First-principles data

We ran DFT (PBEsol) on a (11-20)-oriented RbNaTlBi surface [No. 160] (slab thickness = 10.6 Å) and found that its theoretical band gap is 0.6 eV.
When Na at the Ca position in tetragonal CaCl2 (1 of 8 replaced) is calculated with rMS-RPBEl (remark: doubtful: it includes the strain energy of another functional's geometry), the ΔE_sub is 4.9 eV.
We ran HSE06 hybrid DFT on a neutral Na vacancy (site 2 of 2) in Na2LaTlI6 [R3] (30-atom cell, from the pure elements) (remark: doubtful: it includes the strain energy of another functional's geometry) and found that its defect formation enthalpy ΔH_f is 3.6 eV.
We ran HSE06 hybrid DFT on PdNF [No. 2] and found that its density of states N(E) averaged over approximately E_F ± 0.4 eV is 0.133 states/eV per atom.
When a (100)-oriented ordered GaP0.6As0.4 surface [No. 5] (slab thickness = 17.5 Å) is calculated with DFT (PBEsol), the electron affinity is 3.9 eV.
When Ag3Cu2 [P4mm] is calculated with r2SCAN meta-GGA, the density of states N(E) averaged over approximately E_F ± 0.4 eV is 0.271 states/eV per atom.
When Al at the Cd position in Cd2HgZnSe4 [No. 38] (1 of 8 replaced) is calculated with DFT (PBEsol), the theoretical HOMO-LUMO energy gap ΔE_HL is 0.000 eV.
When Mo at the Ru position (site 2 of 3) in Ru5NiAl6 [No. 123] (1 of 20 replaced) is calculated with mBEEF, the density of states N(E) averaged over approximately E_F ± 0.4 eV is 0.558 states/eV per atom.
We ran r2SCAN meta-GGA on a slab model of the (110) surface of ZrAg4 (roughly 14 Å in thickness, corresponding to a {210} face of the cubic parent) and found that its density of states N(E) averaged over approximately E_F ± 0.2 eV is 0.378 states/eV per atom.
We ran HSE06 hybrid DFT on the (100) surface of RhCo2 [P4/nmm] (10.3 Å film) and found that its theoretical band gap is 0.0 eV.
We ran optB88-vdW on neutral antisite Y on the Rh sublattice (site 2 of 2) in Y4Rh3Au [No. 123] (32-atom host supercell, chemical potentials taken from the elemental phases) (remark: doubtful: it includes the strain energy of another functional's geometry) and found that its defect formation enthalpy ΔH_f is 3.4 eV.
When a (100)-oriented SrInP surface [No. 62] (slab thickness = 7.4 Å) is calculated with SCAN+rVV10, the density of states N(E) averaged over approximately E_F ± 0.2 eV is 0.362 states/eV per atom.
We ran MACE-MPA-0 (machine-learned potential) on a (010)-oriented Ir5Pt surface [No. 65] (slab thickness = 11.6 Å) and found that its γ_surf is 3.0 J/m².
When In2Al3P3Sb2 [No. 160] is calculated with HSEsol, the theoretical largest spacing between adjacent energy levels near the Fermi level is 0.347 eV and the theoretical HOMO-LUMO energy gap ΔE_HL is 0.347 eV.
We ran HSE06 hybrid DFT on a slab model of the (10-10) surface of BaO (~8 Å thick, outermost Ba replaced by Sr) and found that its IP is 3.9 eV.
We ran HSE06 hybrid DFT on S at the Se position (6-fold site) in a sheet of Bi2Se2Te (1 of 14 replaced) and found that its theoretical largest spacing between adjacent energy levels near the Fermi level is 1.479 eV and its theoretical HOMO-LUMO energy gap ΔE_HL is 1.479 eV.
When Eu3Bi2S4F4 [No. 139] is calculated with SevenNet-0 (machine-learned potential) (remark: doubtful: it includes the strain energy of another functional's geometry), the formation energy from the elements is -2.2 eV per atom.
We ran HSE06 hybrid DFT on double perovskite Ca2OsInO6 (remark: not the ground state) and found that its theoretical largest spacing between adjacent energy levels near the Fermi level is 2.085 eV, its theoretical HOMO-LUMO energy gap ΔE_HL is 2.085 eV and its maximum local spin moment is 1.707 Bohr magnetons.
When the (10-10) surface of La3Rh2AgIn3 [P-62m] (6.5 Å film) is calculated with PET-MAD-S 1.6 (machine-learned potential), the γ_surf is 1.1 J/m².
We ran r2SCAN meta-GGA on Pb at the Al position (8-fold site) in RhCo2NiAl4 [No. 166] (25% Pb-doped) and found that its cell parameter a is 4.127 Å, its lattice parameter c is 22.57 Å, its average of the 8 shortest interatomic distances from the doping site is 2.758 Å and its ΔV/V (per-atom volumes) is 14.60 %.
When CaIrO3 [No. 182] is calculated with HSE06 hybrid DFT, the density of states N(E) averaged over approximately E_F ± 0.4 eV is 0.346 states/eV per atom.
When TlCuMnSe2 [No. 119] is calculated with r2SCAN+rVV10 (remark: not the ground state), the maximum local spin moment is 4.312 Bohr magnetons.
When Ag2HgI4 [I-42m] is calculated with r2SCAN meta-GGA, the formation energy from the elements is -0.5 eV per atom.
Experimentally, MgTiO3 (geikielite, rhombohedral, R-3) has a density of 3.896 g/cm³ (X-ray). We ran HSE06 hybrid DFT on MgTiO3 [No. 2] and found that its cell parameter a is 5.418 Å, its b is 5.460 Å, its lattice parameter c is 5.724 Å, its volumetric mass density is 2.808 g/cm^3, its ⟨d_NN⟩ is 1.850 Å and its closest atom–atom distance is 1.749 Å.